Task: estimate the r²SCAN+rVV10 result for a free-standing ZrO$_{2}$ slab (parent phase: polar orthorhombic Pca21, orientation: (101), cation layers: 8) (polar axis c, at +3% biaxial strain, bare) (remark: not checked against measurements).
Answer: in-plane stress along the 5.21 Å cell edge in the bulk crystal at the same strain (tensile positive) 11.00 GPa, bulk stress σ$_{yy}$ at the same strain (y in-plane and perpendicular to the 5.21 Å cell edge, tension positive) 6.55 GPa and absolute in-plane shear stress of the equally strained bulk along the 5.21 Å lattice vector 0.04 GPa

Task: estimate the RPBE//rev-vdW-DF2 result for Ti(N(CH3)2)3(NH3)Cp adsorbed on N/Ti-terminated TiN(100) (remark: the same calculation in rev-vdW-DF2 missed its lab check).
Answer: formation energy referenced to solid Ti and gas-phase CH$_{4}$, NH$_{3}$ and H$_{2}$ 13.65 eV